Simulation summary

cubic MgO (space group Fm-3m, No. 225), substitutional P impurity at the O site, charge -1, no free-carrier scattering, 1e20 defects/cm³; PBEsol (partly with r²SCAN force constants) + T-matrix and Boltzmann transport (remark: the same calculation in r2SCAN missed its lab check on dopants that give free carriers); LTC at 300 K with the defect modelled solely by its mass difference ΔM: 51.6 W/m-K
gas-phase dissociative ionization e⁻ + GaMe2(SiMe3) → GaMe2⁺ + SiMe3 + 2 e⁻; ωB97M-V//ωB97X-D3(BJ) (remark: not checked against measurements); thermochemical threshold at 0 K: 8.86 eV